1. tetragonal Ca3Mg4 (I4/mmm, No. 139): MEAM (force field) (remark: doubtful: it relaxed to a cell whose proportions differ from the given one's by over 8%) bulk modulus B_0 29 GPa
2. Sn4GeTe5 (I4), (110) surface, 13.9 Å film: WC theoretical direct band gap 0.839 eV
3. trigonal K2MgCoH6 (P-3, No. 147), neutral potassium vacancy, relative to the pure elements, supercell of 30 atoms: r²SCAN+rVV10 formation enthalpy 0.63 eV
4. orthorhombic lithium indium disulfide (LiInS2) (Pna21, No. 33), neutral sulfur vacancy (site 1 of 2), 32 atoms per supercell: HSE theoretical width of the largest electronic gap close to E_F 3.054 eV, theoretical occupied-unoccupied gap 3.054 eV; vs lab value: undoped LiInS2 (Pna21): band gap 3.57 eV (298 K)
5. monoclinic ordered MgSi0.5Ge0.5O3 (C2/m, No. 12): HSE formation energy referenced to the Cmcm phases of MgSiO3 and MgGeO3 9.583 meV atom⁻¹
6. triclinic MnTa2F12 (P-1, No. 2), two-dimensional crystal, layer count 2: SOGGA largest on-site spin moment 4.563 μB
7. MnGaSn, (001) film, about 12 Å thick, with Zn for the outermost Sn: GGA-PBEsol (remark: doubtful) spin polarisation in the vicinity of the Fermi level -3.88 %
8. TlGaSe2 (I4/mcm), (100) surface, 11.9 Å film: HSE theoretical bandgap 1.30 eV; vs lab value: bulk TlGaSe2 (C2/c): band gap 1.93 eV (indirect)
9. tetragonal ordered PbS0.8Se0.2 (I4/m, No. 87), iodine substituting for selenium, substituted fraction x = 1/4: r²SCAN+rVV10 theoretical width of the largest electronic gap close to E_F 0.607 eV, theoretical occupied-unoccupied gap 0.000 eV
10. LaGa2Ge2 (P-3m1), (11-20) surface, 4.4 Å film: HSE theoretical bandgap 0.00 eV
11. trigonal ordered PtS0.25Se1.75 (P3m1, No. 156): OFR2 average DOS within approximately ±0.4 eV of the Fermi level 0.204 states/eV per atom
12. orthorhombic Ca5Hg3 (Fmmm, No. 69): r²SCAN average DOS within approximately ±0.4 eV of the Fermi level 0.809 states/eV per atom
13. ScAl2GaO6 (R3), Sn substituting for Al (site 2 of 2), 1 in 8: revTPSS net magnetic moment of the simulation cell (spin only) 0.926 μB, largest on-site spin moment 0.299 μB
14. Ba7LaBi2Se4 (P1), middle pair: WC (remark: doubtful: it includes the strain energy of another functional's geometry) pair binding energy (negative = bound) -0.051 eV
15. hexagonal Ti2Sn (P63/mmc, No. 194): GGA-PBEsol E_f -0.41 eV atom⁻¹
16. cubic LiTiFePt (F-43m, No. 216): r²SCAN+rVV10 (remark: doubtful) magnetic moment 0.30 μB/atom
17. tetragonal La-438 (La4Ni3O8) (I4/mmm, No. 139), platinum substituting for nickel (site 1 of 2), substituted fraction x = 1/6: SOGGA11 average DOS within approximately ±0.4 eV of the Fermi level 0.259 states/eV per atom, net magnetic moment of the simulation cell (spin only) 2.831 μB, largest on-site spin moment 0.809 μB
18. RuRh2Pt6 (C2/m), (001) surface, 7.8 Å film: r²SCAN-L electron work function 4.63 eV
19. cubic RbKNaSb (F-43m, No. 216): PET-OMat-S (machine-learned potential) lowest q = 0 optical phonon frequency ν_opt (minus sign if imaginary) 59.27 cm⁻¹
20. ordered SrMg0.5Zn0.5, (110)-oriented slab, ca. 8 Å thick, outermost magnesium exchanged for gallium: LDA theoretical bandgap 0.00 eV
21. tetragonal ScRuFe2C (P4/mmm, No. 123), neutral ruthenium vacancy, 30 atoms per supercell: N12 average DOS within approximately ±0.4 eV of the Fermi level 0.996 states/eV per atom, spin polarisation in the vicinity of the Fermi level -43.81 %, net magnetic moment of the simulation cell (spin only) 14.67 μB, largest on-site spin moment 1.555 μB
22. orthorhombic Cs3AuGe4(001) surface (Pmmn, No. 59), thickness t = 12.2 Å: HSE ionisation energy 3.04 eV
23. tetragonal ordered CdS0.25Se0.25Te0.5 (I-42m, No. 121): DD-PBE0 theoretical width of the largest electronic gap close to E_F 1.080 eV, theoretical occupied-unoccupied gap 1.080 eV
24. Sr3Ga4 (Immm): GGA-PBEsol mean atomic volume 27.9 A^3/atom